DFT results

Calculations on an O atom (bonded to 1 In, 1 Ga and 1 Zn; 2.71 Å from the defect) at an O vacancy holding one H (charge +1; as H on metal; the missing O was bonded to 1 Ga and 2 Zn; nearest metals Zn at 2.1 Å, Ga at 2.2 Å, Zn at 2.5 Å, Zn at 3.3 Å and Ga at 3.8 Å) in reduced-density amorphous InGaZnO₄ (ρ = 5.53 g cm⁻³) with r²SCAN (remark: such values missed their lab check; a learned potential made the glass; includes a lasting rearrangement of the glass) yield a ¹⁷O quadrupole coupling constant (C_Q) of 5.52 MHz and an asymmetry parameter η of the electric field gradient tensor of 0.51.